r2SCAN gives Ta3FeRh2 [P4/mmm, No. 123] a lowest optical-branch frequency at the BZ center (negative for an imaginary mode) of 68.30 1/cm.
BEEF-vdW gives GaBr2I [P-1, No. 2] (at 4 gigapascals) a lowest optical-branch frequency at the BZ center (negative for an imaginary mode) of 36.18 1/cm.